Calculated properties

## C [#227], B on C's site at the Frank partial of interstitial type, Burgers vector 1/3⟨111⟩, line along ⟨110⟩, fault plane (111), core structure: 5/7 ring, with every atom fourfold, one defect per 10.1 Å of line
HSE06 on r2SCAN geometries results
remark: not checked against measurements
most stable charge state (at the core, Fermi level at mid-gap): -1 e
most stable charge state (in the bulk, Fermi level at mid-gap): -1 e
transition level above the bulk valence band (+1/0, at the core): 0.61 eV
transition level above the bulk valence band (0/-1, at the core): 0.66 eV

## an extra In atom in hydrogenated amorphous silicon nitride (SiN:H) with 20% H, Fermi level at mid-gap
HSE06 on r2SCAN geometries results
remark: not checked against measurements; the glass is a bond-switching model; the guest binds to a flaw of the glass in some cells
most stable charge state: 1 e

## interstitial Ga atom in a-SiC:H with 42% H, E$_F$ = E$_g$/2 above the VBM
HSE06 on r2SCAN geometries results
remark: not checked against measurements; the glass is a bond-switching model; no lower charge was tried
most stable charge state: 0.00 e

## an extra Mo atom in fluorosilicate glass (SiOF) with 7% F, Fermi level at mid-gap
r2SCAN results
remark: not checked against measurements; the glass is a bond-switching model
most stable charge state: 1 e

## extra K atom in organosilicate glass (SiCOH) with one methyl group to each Si, E$_F$ = E$_g$/2 above the VBM
HSE06 on r2SCAN geometries results
remark: not checked against measurements; the glass is a bond-switching model
most stable charge state: 1 e

## an extra La atom in amorphous ZrO2, Fermi level at mid-gap
DD-PBE0 on r2SCAN geometries results
remark: not checked against measurements; a learned potential made the glass; this method may prefer other sites
most stable charge state: 3 e

## added K atom in a-Y$_2$O$_3$, E$_F$ = E$_g$/2 above the VBM
r2SCAN+rVV10 on r2SCAN geometries results
remark: not checked against measurements; a learned potential made the glass
most stable charge state: 1 e

## an extra Na atom in amorphous GeO2, Fermi level at mid-gap
r2SCAN+rVV10 on r2SCAN geometries results
remark: not checked against measurements; a learned potential made the glass
most stable charge state: 1 e

## an extra Cu atom in amorphous SiBCN with 8% H, Fermi level at mid-gap
HSE06 on r2SCAN geometries results
remark: not checked against measurements; the glass is a bond-switching model; no lower charge was tried; the guest binds to a flaw of the glass in some cells
most stable charge state: -1 e

## extra Mo atom in amorphous phosphosilicate with eight Si per P, E$_F$ = E$_g$/2 above the VBM
r2SCAN+rVV10 on r2SCAN geometries results
remark: not checked against measurements; the glass is a bond-switching model; no lower charge was tried
most stable charge state: 0.00 e

## added calcium atom in amorphous silicon oxycarbide with 9% C and no H, E$_F$ = E$_g$/2 above the VBM
r2SCAN+rVV10 on r2SCAN geometries results
remark: not checked against measurements; the glass is a bond-switching model
most stable charge state: 2 e

## added Sc atom in a-SiO$_2$, E$_F$ = E$_g$/2 above the VBM
r2SCAN+rVV10 on r2SCAN geometries results
remark: not checked against measurements; a learned potential made the glass
most stable charge state: 1 e

## an extra K atom in amorphous Si3N4, Fermi level at mid-gap
r2SCAN results
remark: not checked against measurements; a learned potential made the glass; the guest binds to a flaw of the glass in some cells
most stable charge state: 1 e

## an extra In atom in amorphous Al3O3N, Fermi level at mid-gap
r2SCAN results
remark: not checked against measurements; a learned potential made the glass
most stable charge state: 1 e

## added Al atom in a-Y$_2$O$_3$, E$_F$ = E$_g$/2 above the VBM
DD-PBE0 on r2SCAN geometries results
remark: not checked against measurements; a learned potential made the glass
most stable charge state: 3 e

## added Al atom in a-TiO$_2$, E$_F$ = E$_g$/2 above the VBM
HSE06 on r2SCAN geometries results
remark: not checked against measurements; a learned potential made the glass
most stable charge state: 3 e

## an extra Mo atom in amorphous Ta2O5, Fermi level at mid-gap
HSE06 on r2SCAN geometries results
remark: not checked against measurements; a learned potential made the glass
most stable charge state: 5 e

## added Li atom in a-LaAlO$_3$, E$_F$ = E$_g$/2 above the VBM
r2SCAN+rVV10 on r2SCAN geometries results
remark: not checked against measurements; a learned potential made the glass
most stable charge state: 1 e

## added Ga atom in a-SiCN:H (H content 21 at.%), E$_F$ = E$_g$/2 above the VBM
PBEsol on r2SCAN geometries results
remark: not checked against measurements; the glass is a bond-switching model; no lower charge was tried; the guest binds to a flaw of the glass in some cells
most stable charge state: 0.00 e

## added Na atom in a-Si$_3$N$_4$, E$_F$ = E$_g$/2 above the VBM
HSE06 on r2SCAN geometries results
remark: not checked against measurements; a learned potential made the glass; the guest binds to a flaw of the glass in some cells
most stable charge state: 1 e

## added Be atom in a-Si$_3$N$_4$, E$_F$ = E$_g$/2 above the VBM
DD-PBE0 on r2SCAN geometries results
remark: not checked against measurements; a learned potential made the glass; no lower charge was tried; the guest binds to a flaw of the glass in some cells
most stable charge state: 2 e

## an extra Al atom in amorphous HfSiO4, Fermi level at mid-gap
r2SCAN+rVV10 on r2SCAN geometries results
remark: not checked against measurements; a learned potential made the glass
most stable charge state: 3 e

## added In atom in a-Si$_2$N$_2$O, E$_F$ = E$_g$/2 above the VBM
r2SCAN+rVV10 on r2SCAN geometries results
remark: not checked against measurements; a learned potential made the glass
most stable charge state: 1 e

## Si [#227], interstitial N at the perfect 60° dislocation, Burgers vector 1/2⟨110⟩, line along ⟨110⟩, glide plane (111), core structure: glide set, with a 5/7 ring and its core atoms paired along the line, one defect per 15.4 Å of line
HSE06 on r2SCAN geometries results
remark: not checked against measurements
most stable charge state (at the core, Fermi level at mid-gap): 0.00 e
most stable charge state (in the bulk, Fermi level at mid-gap): 0.00 e
transition level above the bulk valence band (+1/0, at the core): 0.40 eV
transition level above the bulk valence band (+1/0, in the bulk): 0.52 eV
transition level above the bulk valence band (0/-1, in the bulk): 0.87 eV

## an extra Cu atom in amorphous ZrO2, Fermi level at mid-gap
r2SCAN+rVV10 on r2SCAN geometries results
remark: not checked against measurements; a learned potential made the glass
most stable charge state: 1 e

## added Mo atom in a-GeO$_2$, E$_F$ = E$_g$/2 above the VBM
r2SCAN+rVV10 on r2SCAN geometries results
remark: not checked against measurements; a learned potential made the glass; a higher charge may be more stable
most stable charge state: 1 e

## added Ir atom in a-SiCN:H (H content 39 at.%), E$_F$ = E$_g$/2 above the VBM
r2SCAN results
remark: not checked against measurements; the glass is a bond-switching model
most stable charge state: 0.00 e

## interstitial K atom in a-SiC:H with 42% H, E$_F$ = E$_g$/2 above the VBM
HSE06 on r2SCAN geometries results
remark: not checked against measurements; the glass is a bond-switching model
most stable charge state: 1 e

## added Al atom in a-La$_2$Si$_2$O$_7$, E$_F$ = E$_g$/2 above the VBM
r2SCAN results
remark: not checked against measurements; a learned potential made the glass
most stable charge state: 3 e

## GaAs [F-43m], interstitial Cu at the As core of the Lomer edge dislocation, Burgers vector 1/2⟨110⟩, line along ⟨110⟩, glide plane (001), core structure: 5/7 ring, one defect per 16.0 Å of line
HSE06 on r2SCAN geometries results
remark: not checked against measurements; the crystal between the cell's cores is strongly sheared
most stable charge state (at the core, Fermi level 47% of the way up the gap): -1 e
most stable charge state (in the bulk, Fermi level 47% of the way up the gap): 1 e

## interstitial Cd in organosilicate glass (SiCOH) with a CH3/Si ratio of 2/3, E$_F$ = E$_g$/2 above the VBM
r2SCAN results
remark: not checked against measurements; the glass is a bond-switching model; no lower charge was tried
most stable charge state: 0.00 e

## interstitial In in amorphous SiBCN containing 8% H, E$_F$ = E$_g$/2 above the VBM
DD-PBE0 on r2SCAN geometries results
remark: not checked against measurements; the glass is a bond-switching model; the guest binds to a flaw of the glass in some cells
most stable charge state: 1 e